Computed values

## SrPbSn2O6 in P4/nbm
evGW0@r²SCAN results
theoretical Eg: 3.63 eV

## Ti4GaC2Se in P-6m2
HSE results
theoretical Eg: 0.00 eV

## Hf2SnSe6 in R-3
HSE06+D3 results
theoretical Eg: 0.85 eV

## InGa2Sb3N6 in Amm2, on the lattice of InGa2Al3N6
r²SCAN-L results
theoretical Eg: 0.00 eV

## TiBi2Sb in Cmc2_1, on the lattice of HfBi2Sb
HSE results
theoretical Eg: 0.00 eV

## Fe6PtPdNi2 in P4mm, -4.5% biaxial strain in the (001) plane, other dimensions held
HISS results
theoretical Eg: 0.00 eV

## Hf4FeZn3 in P4/mmm, spins alternating (001) planes
HSE results
theoretical Eg: 0.00 eV

## LaRuMnSi2 in C2
HSE results
theoretical Eg: 0.00 eV

## InGa2NAs2 in P3m1
PBEsol+D3(BJ) results
theoretical Eg: 0.00 eV

## Au8In2SnPbSb4 in Cmmm, +3% shear strain between [100] and [010]
HSE results
theoretical Eg: 0.00 eV

## Sn4H8N2S2 in C2/c, +2% biaxial strain in the (001) plane, other dimensions held
DSH results
theoretical Eg: 3.65 eV

## V8CrMo3 in C2/m, +1% biaxial strain in the (100) plane
HSE results
theoretical Eg: 0.00 eV